DFT results

transition-state theory on r2SCAN+rVV10 run on amorphous Al2O3 with 7.2 OH/nm², MoOF4 adsorbed on a full inhibitor layer of acetic acid (bound by AcOH + OH* → C2H3O2* + H2O; 5.4 per nm²), less one molecule per cell,, surface cell area 1.11 nm² (remark: not checked against measurements; a better pose may have been missed; one patch of a glass that a learned potential made; the reference layer relaxed to a lower form; the slab has a lower form; with estimated vibrations) finished: activation energy of non-dissociative desorption at 400 °C (Arrhenius) = 1.00 eV, log10 of the prefactor of molecular desorption in s⁻¹ at 400 °C = 18.0, log10 of the molecular desorption rate constant in s⁻¹ at 250 °C = 8.3, log10 of the molecular desorption rate constant in s⁻¹ at 400 °C = 10.5, log10 of the molecular desorption rate constant in s⁻¹ at 550 °C = 11.8
transition-state theory on optB88-vdW//r2SCAN+rVV10 run on amorphous SiO2 with 4.1 OH/nm², hexamethyldisilazane adsorbed, surface cell area 1.45 nm² (remark: not checked against measurements; one patch of a glass that a learned potential made; the reference surface relaxed to a lower form; the slab has a lower form) finished: activation energy of non-dissociative desorption at 250 °C (Arrhenius) = 1.30 eV, log10 of the molecular desorption rate constant in s⁻¹ at 150 °C = 3.3, log10 of the molecular desorption rate constant in s⁻¹ at 250 °C = 6.3, log10 of the molecular desorption rate constant in s⁻¹ at 350 °C = 8.3, log10 of the molecular desorption rate constant in s⁻¹ at 450 °C = 9.7
transition-state theory on r2SCAN+rVV10 run on bare Ru(0001), AlCl3 adsorbed on a full inhibitor layer of butanethiol (bound by BuSH → C4H9S* + ½ H2; 5.7 per nm²), 1.57 nm² cell (remark: not checked against measurements; with estimated vibrations) finished: activation energy of non-dissociative desorption at 250 °C (Arrhenius) = 0.45 eV, log10 of the prefactor of molecular desorption in s⁻¹ at 250 °C = 17.1, log10 of the molecular desorption rate constant in s⁻¹ at 150 °C = 11.7, log10 of the molecular desorption rate constant in s⁻¹ at 250 °C = 12.7
transition-state theory on optB88-vdW//r2SCAN+rVV10 run on a-Si3N4 with 4.3 NH2/nm² and 4.3 NH/nm², dicarbonyl(methylcyclopentadienyl)(nitrosyl)molybdenum adsorbed on a full inhibitor layer of acetic acid (bound by AcOH + NH2* → C2H3O2* + NH3; 4.3 per nm²), less one molecule per cell,, surface cell area 1.16 nm² (remark: not checked against measurements; one patch of a glass that a learned potential made; the slab has a lower form; with estimated vibrations) finished: activation energy of non-dissociative desorption at 250 °C (Arrhenius) = 0.88 eV, log10 of the molecular desorption rate constant in s⁻¹ at 150 °C = 7.4, log10 of the molecular desorption rate constant in s⁻¹ at 250 °C = 9.4, log10 of the molecular desorption rate constant in s⁻¹ at 350 °C = 10.8
transition-state theory on rev-vdW-DF2//r2SCAN+rVV10 run on W (110), bare, dicarbonyl(cyclopentadienyl)cobalt adsorbed, surface cell area 1.13 nm² (remark: this method missed its lab check on desorption; the adsorbed molecule has a nearly broken bond) finished: activation energy of non-dissociative desorption at 250 °C (Arrhenius) = 4.67 eV, log10 of the molecular desorption rate constant in s⁻¹ at 150 °C = -35.5, log10 of the molecular desorption rate constant in s⁻¹ at 250 °C = -24.8, log10 of the molecular desorption rate constant in s⁻¹ at 350 °C = -17.7, log10 of the molecular desorption rate constant in s⁻¹ at 450 °C = -12.5
transition-state theory on ωB97M-V//r2SCAN+rVV10 run on hydroxylated m-ZrO2(-111) with 4.5 bridging OH/nm², tetrakis(dimethylamido)zirconium adsorbed on a full inhibitor layer of (dimethylamino)trimethylsilane (bound by SiMe3(NMe2) + H* → SiC3H9* + C2H7N; 3.0 per nm²), less one molecule per cell,, surface cell area 1.33 nm² (remark: not checked against measurements; with estimated vibrations) finished: activation energy of non-dissociative desorption at 250 °C (Arrhenius) = 1.39 eV, log10 of the molecular desorption rate constant in s⁻¹ at 150 °C = 6.6, log10 of the molecular desorption rate constant in s⁻¹ at 250 °C = 9.8, log10 of the molecular desorption rate constant in s⁻¹ at 350 °C = 12.0
transition-state theory on ωB97M-V//r2SCAN+rVV10 run on amorphous HfO2 with 6.7 OH/nm², HCOOH adsorbed, surface cell area 1.19 nm² (remark: not checked against measurements; one patch of a glass that a learned potential made) finished: activation energy of non-dissociative desorption at 250 °C (Arrhenius) = 1.14 eV, log10 of the molecular desorption rate constant in s⁻¹ at 150 °C = 3.7, log10 of the molecular desorption rate constant in s⁻¹ at 250 °C = 6.3, log10 of the molecular desorption rate constant in s⁻¹ at 350 °C = 8.1, log10 of the molecular desorption rate constant in s⁻¹ at 450 °C = 9.3
transition-state theory on rev-vdW-DF2//r2SCAN+rVV10 run on bare WC(0001), ending in W, (dimethylamino)trimethylsilane adsorbed, surface cell area 0.88 nm² (remark: not checked against measurements; a lower, reacted state exists) finished: activation energy of non-dissociative desorption at 250 °C (Arrhenius) = 1.09 eV, log10 of the molecular desorption rate constant in s⁻¹ at 150 °C = 6.2, log10 of the molecular desorption rate constant in s⁻¹ at 250 °C = 8.7, log10 of the molecular desorption rate constant in s⁻¹ at 350 °C = 10.4, log10 of the molecular desorption rate constant in s⁻¹ at 450 °C = 11.6
transition-state theory on optB88-vdW//r2SCAN+rVV10 run on Mo (110), bare, Mo(CO)6 adsorbed on a full inhibitor layer of trimethylamine (bound by NMe3 → C3H8N* + ½ H2; 3.3 per nm²), less one molecule per cell,, surface cell area 1.54 nm² (remark: not checked against measurements; with estimated vibrations) finished: activation energy of non-dissociative desorption at 250 °C (Arrhenius) = 0.89 eV, log10 of the molecular desorption rate constant in s⁻¹ at 150 °C = 10.0, log10 of the molecular desorption rate constant in s⁻¹ at 250 °C = 12.0
transition-state theory on rev-vdW-DF2//r2SCAN+rVV10 run on clean TiN(100), MoCl5 adsorbed on a full inhibitor layer of pyrrole (bound by pyrrole → C4H4N* + ½ H2; 3.9 per nm²), surface cell area 1.78 nm² (remark: not checked against measurements; with estimated vibrations) finished: activation energy of non-dissociative desorption at 400 °C (Arrhenius) = 1.52 eV, log10 of the molecular desorption rate constant in s⁻¹ at 250 °C = 4.6, log10 of the molecular desorption rate constant in s⁻¹ at 400 °C = 7.9, log10 of the molecular desorption rate constant in s⁻¹ at 550 °C = 9.9
transition-state theory on optB88-vdW//r2SCAN+rVV10 run on AlN(0001), with NH2 on three in four of the top Al atoms and NH3 on the rest, (benzene)(1,3-cyclohexadiene)ruthenium adsorbed, 1.00 nm² cell (remark: not checked against measurements; the polar slab has an unscreened field) finished: activation energy of non-dissociative desorption at 250 °C (Arrhenius) = 0.64 eV, log10 of the molecular desorption rate constant in s⁻¹ at 150 °C = 9.6, log10 of the molecular desorption rate constant in s⁻¹ at 250 °C = 11.1, log10 of the molecular desorption rate constant in s⁻¹ at 350 °C = 12.1, log10 of the molecular desorption rate constant in s⁻¹ at 450 °C = 12.8
transition-state theory on optB88-vdW//r2SCAN+rVV10 run on bare TiSi2 (C54) (001), MoO2Cl2 adsorbed on a full inhibitor layer of pyridine (bound by pyridine → C5H4N* + H*; 3.8 per nm²), surface cell area 1.57 nm² (remark: not checked against measurements; it binds more strongly between the inhibitors; the adsorbed precursor is ionized, so this holds only at about one per cell; the slab has a lower form; with estimated vibrations) finished: activation energy of non-dissociative desorption at 400 °C (Arrhenius) = 1.20 eV, log10 of the molecular desorption rate constant in s⁻¹ at 250 °C = 4.8, log10 of the molecular desorption rate constant in s⁻¹ at 400 °C = 7.4, log10 of the molecular desorption rate constant in s⁻¹ at 550 °C = 9.1
transition-state theory on rev-vdW-DF2//r2SCAN+rVV10 run on Cu (111), bare, SiH2I2 adsorbed on a full inhibitor layer of butanethiol (bound by BuSH → C4H9S* + ½ H2; 6.1 per nm²), less one molecule per cell,, surface cell area 1.48 nm² (remark: not checked against measurements; with estimated vibrations) finished: activation energy of non-dissociative desorption at 400 °C (Arrhenius) = 0.53 eV, log10 of the molecular desorption rate constant in s⁻¹ at 250 °C = 11.8, log10 of the molecular desorption rate constant in s⁻¹ at 400 °C = 12.9